Simulation summary

| crystal | symmetry | system | theory | result |
|---|---|---|---|---|
| MgCd2ZnO4 | P3m1 | - | DFT (PBE) | bulk modulus 101 GPa |
| BeAl2P2S | P-6m2 | on the lattice of BeSc2P2S | r2SCAN meta-GGA | average electron effective mass 0.45 mₑ |
| Ba2NbTiO6 | P4/mmm | shear strain of +4.5% between the [100] and [001] directions | DFT-LDA | electronic DOS in a window of about ±0.2 eV centered on the Fermi energy 0.207 states/eV per atom; strain energy per atom 9.022 meV per atom; shear stress τ 5.043 GPa |
| GaSe | - | 2D sheet, biaxially strained in plane by +1.6% | PET-MAD-S 1.6 (machine-learned potential) | lowest optical phonon frequency at Γ (imaginary shown as negative) 53.08 cm-1 |